crystal  system  theory  remark  XPS chemical shift of Zr 3d5/2 from the substrate component [eV]
pristine monoclinic ZrO2(-111)  surface Zr atom (bonded to 6 O, and to Cl of the adsorbate; 1.3 Å below the adsorbate-free surface's top heavy atom; one of 3 alike) beside reacted SOCl2 (split into ClOS (on O and Zr) and Cl (on Zr)), surface coverage 0.75 nm⁻²  HSE06 ΔSCF on r2SCAN+rVV10 geometries  its lab check passed, but had no case like this; other products may be lower; less sure for a transition metal in a compound  0.06